Calculated properties

compound & space group & system & method & result \\
\hline
Na2CoV2O7 & P-421m & - & r2SCAN meta-GGA & net spin moment 0.2 μ_B/atom \\
ZrNbF6 & Fm-3m & biaxial ε_∥ = -1%, (111) plane & PW91 & average volume per atom 18 Å³/atom \\